Task: estimate the LC-ωPBE-D3(BJ)/SMD//B3LYP-D4 result for the reaction of Si(NH2)2F-NHSiH3 (SiN cluster model) with liquid water to break the Si-N bond (associative route in pure H₂O, 4 explicit waters in addition to the reactants) (remark: this method missed its lab check; the change with temperature is unreliable; ωB97M-V's Si-N barriers are far below those from measured etch rates).
Answer: log10 of the Eyring rate per bond in s⁻¹ (80 °C, in pure water) 3.2 and log10 of the Eyring rate per bond in s⁻¹ (160 °C, in pure water) 3.0

Task: estimate the PBE0-D3(BJ)/SMD//B3LYP-D4 result for attack of H2O2 on the oxidized titanium nitride surface model Ti(OH)3-NHTi(OH)3 in water that cleaves Ti–N and leaves O–O intact (3 additional explicit H₂O, etchant at 1 mol L⁻¹, path starting with binding of the new group at the metal center) (remark: this method missed its lab check; the change with temperature is unreliable; the metal has fewer neighbors than in many solids, so may react far more easily than its film; the metal may hold too few waters; ωB97M-V's barriers on metals are below measured ones; forms with a further bridge, which can be much lower, were left out).
Answer: log10 of the Eyring rate per bond in s⁻¹ (80 °C, 1 mol/L of etchant) 7.6

Task: estimate the r2SCAN-D4/SMD//B3LYP-D4 result for the aqueous cleavage of the Si-N bond of Si(OH)3-NHSiH3 (a cluster model of silicon nitride) by HF with H3PO4 (3 further explicit waters, etchant at 1 mol/L, its parts already together, associative path) (remark: this method missed its lab check; the change with temperature is unreliable; ωB97M-V's Si-N barriers are far below those from measured etch rates).
Answer: log10 of the Eyring rate per bond in s⁻¹ (80 °C, 1 mol/L of preassociated etchant) 6.0 and log10 of the Eyring rate per bond in s⁻¹ (160 °C, 1 mol/L of preassociated etchant) 5.2

Q: What does r2SCAN-D4/SMD//B3LYP-D4 give for the aqueous Si(OSiH3)3-OH + F⁻ reaction (Si–O cleavage, SiO2 cluster model) (with 3 extra explicit water molecules and 1 M etchant, via an associative route) (remark: this method missed its lab check; the change with temperature is unreliable)?
A: The log10 of the Eyring rate per bond in s⁻¹ (80 °C, 1 mol/L of etchant) is -0.6.

Q: What does LC-ωPBE-D3(BJ)/SMD//B3LYP-D4 give for Si–O bond cleavage in Si(OH)2F-OSiH3 (a cluster model of SiO2) by aqueous F⁻ in the presence of NH4⁺ (associative mechanism, 3 additional explicit waters, preformed etchant complex at 1 mol/L) (remark: this method missed its lab check; the change with temperature is unreliable)?
A: The log10 of the Eyring rate per bond in s⁻¹ (80 °C, 1 mol/L of preassociated etchant) is 0.5.

Task: estimate the r2SCAN-D4/SMD//B3LYP-D4 result for the aqueous reaction in which water, with the aid of HF, breaks the Si-F bond on post-halogen-etch silicon (modeled as the cluster SiH2(SiH3)-F) (with 3 extra explicit water molecules and 1 M etchant, via an associative route) (remark: this method missed its lab check; the change with temperature is unreliable).
Answer: log10 of the Eyring rate per bond in s⁻¹ (80 °C, 1 mol/L of etchant) 3.3

Q: What does r2SCAN-D4/SMD//B3LYP-D4 give for Al–F bond cleavage in AlF2(H2O)3-F by HF in aqueous solution (3 additional explicit H₂O, etchant at 1 mol L⁻¹, path starting with binding of the new group at the metal center) (remark: this method missed its lab check; the change with temperature is unreliable; ωB97M-V's barriers on metals are below measured ones)?
A: The log10 of the Eyring rate per bond in s⁻¹ (80 °C, 1 mol/L of etchant) is 8.0.

Q: What does LC-ωPBE-D3(BJ)/SMD//B3LYP-D4 give for rupture of the Si–O linkage of Si(OH)2F-OSi(OH)3 (a molecular model of SiO2) on attack by HF together with H3PO4 in water (associative mechanism, 3 additional explicit waters, preformed etchant complex at 1 mol/L) (remark: this method missed its lab check; the change with temperature is unreliable)?
A: The log10 of the Eyring rate per bond in s⁻¹ (80 °C, 1 mol/L of preassociated etchant) is 3.7 and the log10 of the Eyring rate per bond in s⁻¹ (160 °C, 1 mol/L of preassociated etchant) is 3.0.

Task: estimate the r2SCAN-D4/SMD//B3LYP-D4 result for the aqueous etching reaction in which HF acts with H3PO4 to split the Si–N bond of Si(NHSiH3)3-NH2 (a model cluster for Si3N4) (associative mechanism, 3 additional explicit waters, preformed etchant complex at 1 mol/L) (remark: this method missed its lab check; the change with temperature is unreliable; ωB97M-V's Si-N barriers are far below those from measured etch rates).
Answer: log10 of the Eyring rate per bond in s⁻¹ (80 °C, 1 mol/L of preassociated etchant) 2.9 and log10 of the Eyring rate per bond in s⁻¹ (160 °C, 1 mol/L of preassociated etchant) 4.9

Q: What does r2SCAN-D4/SMD//B3LYP-D4 give for rupture of the Si–O linkage of Si(OH)3-OSiH3 (a molecular model of SiO2) on attack by HF together with H3PO4 in water (associative mechanism, 3 additional explicit waters, preformed etchant complex at 1 mol/L) (remark: this method missed its lab check; the change with temperature is unreliable)?
A: The log10 of the Eyring rate per bond in s⁻¹ (80 °C, 1 mol/L of preassociated etchant) is 4.7 and the log10 of the Eyring rate per bond in s⁻¹ (160 °C, 1 mol/L of preassociated etchant) is 4.1.

Q: What does PBE0-D3(BJ)/SMD//B3LYP-D4 give for the aqueous oxidation of the Si-Si bond of SiH2(OH)-Si(GeH3)3 (a cluster model of SiGe) by HO2⁻ (stepwise oxidative pathway, 1 M etchant, 3 added explicit waters) (remark: this method missed its lab check; the change with temperature is unreliable)?
A: The log10 of the Eyring rate per bond in s⁻¹ (80 °C, 1 mol/L of etchant) is 7.2.

Task: estimate the DLPNO-CCSD(T)/CBS//B3LYP-D4 plus ωB97M-V/SMD solvation result for the aqueous cleavage of the Si-C bond of Si(OH)3-CH=CH2 (a cluster model of a low-k film, as made or after a plasma) by acid hydrolysis with H3O⁺ (direct mechanism with no adduct intermediate, 3 additional explicit waters, etchant concentration 1 mol/L) (remark: this method missed its lab check; the change with temperature is unreliable; probably too high, as the hydronium must stay beside the bond).
Answer: log10 of the Eyring rate per bond in s⁻¹ (80 °C, 1 mol/L of etchant) -10.8 and log10 of the Eyring rate per bond in s⁻¹ (160 °C, 1 mol/L of etchant) -8.3

Task: estimate the LC-ωPBE-D3(BJ)/SMD//B3LYP-D4 result for Si-Si bond cleavage in SiH2(OH)-Si(SiH3)3 (a cluster model of silicon) by OH⁻ in aqueous solution (with 3 extra explicit water molecules and 1 M etchant, via an associative route) (remark: this method missed its lab check; the change with temperature is unreliable).
Answer: log10 of the Eyring rate per bond in s⁻¹ (80 °C, 1 mol/L of etchant) 3.3

Task: estimate the PBE0-D3(BJ)/SMD//B3LYP-D4 result for the GeH2(SiH3)-SiH3 + HO2⁻ reaction in aqueous solution (Ge–Si bond oxidation, SiGe cluster model) (1 further explicit water, etchant at 1 mol/L, multistep oxidation) (remark: this method missed its lab check; the change with temperature is unreliable; with so few waters the separated reactants lie too high, so the etchant seems too reactive; ωB97M-V's barriers for Ge and SiGe are far above those from measured etch rates).
Answer: log10 of the Eyring rate per bond in s⁻¹ (80 °C, 1 mol/L of etchant) 7.1

Q: What does LC-ωPBE-D3(BJ)/SMD//B3LYP-D4 give for the aqueous cleavage of the Si-Cl bond of Si(SiH3)3-Cl (a cluster model of silicon after a halogen's etch) by water (helped by H3PO4) (3 further explicit waters, etchant at 1 mol/L, associative path) (remark: this method missed its lab check; the change with temperature is unreliable)?
A: The log10 of the Eyring rate per bond in s⁻¹ (80 °C, 1 mol/L of etchant) is 5.4 and the log10 of the Eyring rate per bond in s⁻¹ (160 °C, 1 mol/L of etchant) is 5.1.

Task: estimate the r2SCAN-D4/SMD//B3LYP-D4 result for the aqueous oxidation of the Si-Si bond of Si(BH3⁻)(SiH3)(OH)-SiH3 (a cluster model of silicon with boron) by HO2⁻ (3 further explicit waters, etchant at 1 mol/L, multistep oxidation) (remark: this method missed its lab check; the change with temperature is unreliable; continuum solvation is poor at so high a charge).
Answer: log10 of the Eyring rate per bond in s⁻¹ (80 °C, 1 mol/L of etchant) 6.3

Q: What does r2SCAN-D4/SMD//B3LYP-D4 give for the hydrolysis of the Ge-H bond of Ge(SiH3)2F-H (SiGe cluster model) in water (associative route in pure H₂O, 3 explicit waters in addition to the reactants) (remark: this method missed its lab check; the change with temperature is unreliable; ωB97M-V's barriers for Ge and SiGe are far above those from measured etch rates)?
A: The log10 of the Eyring rate per bond in s⁻¹ (80 °C, in pure water) is -4.6 and the log10 of the Eyring rate per bond in s⁻¹ (160 °C, in pure water) is -2.9.

Task: estimate the ωB97M-V/C-PCM//B3LYP-D4 result for HF-induced Si–O scission of Si(OSiH3)2(NH2)-OSiH3 (SiON cluster model) in water (with 3 extra explicit water molecules and 1 M etchant, via an associative route) (remark: this method missed its lab check; the change with temperature is unreliable; probably overstates the barrier, as another protonated group would leave first).
Answer: log10 of the Eyring rate per bond in s⁻¹ (80 °C, 1 mol/L of etchant) 6.0

Q: What does PBE0-D3(BJ)/SMD//B3LYP-D4 give for the aqueous cleavage of the Si-O bond of Si(CH3)(OH)2-OSiH3 (a cluster model of a low-k organosilicate) by water (helped by NH4⁺) (3 further explicit waters, etchant at 1 mol/L, associative path) (remark: this method missed its lab check; the change with temperature is unreliable)?
A: The log10 of the Eyring rate per bond in s⁻¹ (80 °C, 1 mol/L of etchant) is -4.5.

Q: What does PBE0-D3(BJ)/SMD//B3LYP-D4 give for the aqueous Ge(OH)3-OGe(OH)3 + F⁻ reaction (Ge–O cleavage, GeO2 cluster model) (with 3 extra explicit water molecules and 1 M etchant, via an associative route) (remark: this method missed its lab check; the change with temperature is unreliable)?
A: The log10 of the Eyring rate per bond in s⁻¹ (80 °C, 1 mol/L of etchant) is 3.8.

Q: What does PBE0-D3(BJ)/SMD//B3LYP-D4 give for the aqueous cleavage of the Ge-O bond of Ge(OH)3-OSiH3 (a cluster model of SiGe's oxide) by NH2OH (by its O) (with 3 extra explicit water molecules and 1 M etchant, via an associative route) (remark: this method missed its lab check; the change with temperature is unreliable)?
A: The log10 of the Eyring rate per bond in s⁻¹ (80 °C, 1 mol/L of etchant) is 2.6.

Q: What does PBE0-D3(BJ)/SMD//B3LYP-D4 give for the aqueous cleavage of the Si-N bond of Si(NH2)2(OH)-NHSiH3 (a cluster model of silicon nitride) by acid hydrolysis with H3O⁺ (no further explicit waters, etchant at 1 mol/L, associative path) (remark: this method missed its lab check; the change with temperature is unreliable; probably overstates the barrier, as another protonated group would leave first; with so few waters the separated reactants lie too high, so the etchant seems too reactive; ωB97M-V's Si-N barriers are far below those from measured etch rates)?
A: The log10 of the Eyring rate per bond in s⁻¹ (80 °C, 1 mol/L of etchant) is -4.1 and the log10 of the Eyring rate per bond in s⁻¹ (160 °C, 1 mol/L of etchant) is -1.0.

Q: What does PBE0-D3(BJ)/SMD//B3LYP-D4 give for the aqueous Ga(OH)2(H2O)-NHGa(OH)2(H2O) + F⁻ reaction (Ga–N cleavage, GaN cluster model) (3 additional explicit H₂O, etchant at 1 mol L⁻¹, path starting with binding of the new group at the metal center) (remark: this method missed its lab check; the change with temperature is unreliable; the metal has fewer neighbors than in many solids, so may react far more easily than its film; the metal may hold too few waters; ωB97M-V's barriers on metals are below measured ones; forms with a further bridge, which can be much lower, were left out)?
A: The log10 of the Eyring rate per bond in s⁻¹ (80 °C, 1 mol/L of etchant) is 4.8.

Task: estimate the PBE0-D3(BJ)/SMD//B3LYP-D4 result for Si–Si bond oxidation by H2O2 in the presence of NH3 in water (Si(OH)3-SiH3 cluster model of Si) (nonconcerted oxidation, 3 additional explicit H₂O, 1 M preformed etchant complex) (remark: this method missed its lab check; the change with temperature is unreliable).
Answer: log10 of the Eyring rate per bond in s⁻¹ (80 °C, 1 mol/L of preassociated etchant) 3.9